First-principles data

RuPt$_2$Ni (#123), -3.6% uniaxial strain along [110], other dimensions held by DFT-PBEsol → mean distance to the nearest neighbour 2.573 Å, shortest distance from Pt to its first shell of neighbours 2.573 Å, longest distance from Pt to its first shell of neighbours 2.669 Å
TiZrS$_4$ (#164), +2.4% biaxial strain in the (0001) plane, other dimensions held by r2SCAN+D3(BJ) → mean distance to the nearest neighbour 2.515 Å, shortest distance from Zr to its first shell of neighbours 2.556 Å, longest distance from Zr to its first shell of neighbours 2.556 Å